Computed values

Mg₆SiSnGe in Imm2, #44; PBEsol; aggregate shear-wave velocity V_S 3.621 km s⁻¹; elastic Debye temperature θ_D 420.4 K
In₈SbP₃As₄ in R3m, #160; PET-OMAD-S (machine-learned potential); aggregate shear-wave velocity V_S 2.214 km s⁻¹; elastic Debye temperature θ_D 242.6 K
ordered Al₀.₇₅In₀.₂₅N in P4̄3m, #215; r2SCAN; aggregate shear-wave velocity V_S 4.818 km s⁻¹; elastic Debye temperature θ_D 705.6 K
Mg2HfZrO6 in R3; MACE-MPA-0 (machine-learned potential); aggregate shear-wave velocity V_S 3.522 km s⁻¹; elastic Debye temperature θ_D 511.4 K
Ga4SbAs3 in P-43m; PET-OMat-S (machine-learned potential); aggregate shear-wave velocity V_S 2.622 km s⁻¹; elastic Debye temperature θ_D 294.4 K
FeMo₂Ni₂ in C2/m, #12; PET-OMat-S (machine-learned potential) (remark: not the ground state); aggregate shear-wave velocity V_S 2.852 km s⁻¹; elastic Debye temperature θ_D 408.1 K
PbGe2Si9C12 in P3m1; PET-MAD-S 1.6 (machine-learned potential); aggregate shear-wave velocity V_S 5.865 km s⁻¹; elastic Debye temperature θ_D 860.2 K
SnCSi₄ in P1, #1; PET-OMAD-S (machine-learned potential); aggregate shear-wave velocity V_S 3.766 km s⁻¹; elastic Debye temperature θ_D 476.5 K
Ir₃Te₅Se in Cm, #8; PET-MAD-S 1.6 (machine-learned potential); aggregate shear-wave velocity V_S 2.156 km s⁻¹; elastic Debye temperature θ_D 249.3 K
FeCoPt₆Ni₄ in I4/mmm, #139; MACE-MPA-0 (machine-learned potential); aggregate shear-wave velocity V_S 2.350 km s⁻¹; elastic Debye temperature θ_D 328.7 K
La₂Ni₈AlGa in P6̄m2, #187; PBEsol; aggregate shear-wave velocity V_S 2.751 km s⁻¹; elastic Debye temperature θ_D 376.1 K
InGa₃AlP₅ in R3m, #160; PBEsol; aggregate shear-wave velocity V_S 3.387 km s⁻¹; elastic Debye temperature θ_D 405.2 K
BaPCl in Cc, #9; PBEsol; aggregate shear-wave velocity V_S 1.756 km s⁻¹; elastic Debye temperature θ_D 190.2 K
Ga₄Sc₃AlP₈ in Fmm2, #42; PET-MAD-S 1.6 (machine-learned potential); aggregate shear-wave velocity V_S 2.693 km s⁻¹; elastic Debye temperature θ_D 320.1 K
Mo₆AlPt in Pm3̄, #200; PET-OMat-S (machine-learned potential); aggregate shear-wave velocity V_S 2.886 km s⁻¹; elastic Debye temperature θ_D 385.8 K
ZrHf₅C₅N in Cm, #8; PET-MAD-S 1.6 (machine-learned potential); aggregate shear-wave velocity V_S 3.810 km s⁻¹; elastic Debye temperature θ_D 539.7 K
HfZrV₂S₈ in P1, #1; MACE-MPA-0 (machine-learned potential); aggregate shear-wave velocity V_S 2.539 km s⁻¹; elastic Debye temperature θ_D 323.4 K
MgCdSeS in Cm, #8; PET-OMAD-S (machine-learned potential); aggregate shear-wave velocity V_S 1.929 km s⁻¹; elastic Debye temperature θ_D 220.3 K
NiRu₃ in Pm3̄m, #221; PET-OMat-S (machine-learned potential); aggregate shear-wave velocity V_S 3.518 km s⁻¹; elastic Debye temperature θ_D 494.5 K
Ce₃ZrO₈ in Pm3̄m, #221; r2SCAN; aggregate shear-wave velocity V_S 3.473 km s⁻¹; elastic Debye temperature θ_D 495.5 K
Ti₅NiBSi₂ in Amm2, #38; MACE-MPA-0 (machine-learned potential); aggregate shear-wave velocity V_S 4.268 km s⁻¹; elastic Debye temperature θ_D 587.8 K
Zr₂CN in P4/mmm, #123; r2SCAN; aggregate shear-wave velocity V_S 5.183 km s⁻¹; elastic Debye temperature θ_D 733.1 K
Mg₂SnSiP₄ in I4̄, #82; MACE-MPA-0 (machine-learned potential); aggregate shear-wave velocity V_S 3.165 km s⁻¹; elastic Debye temperature θ_D 370.9 K
SiGe7 in P-43m; PBEsol; aggregate shear-wave velocity V_S 3.156 km s⁻¹; elastic Debye temperature θ_D 367.9 K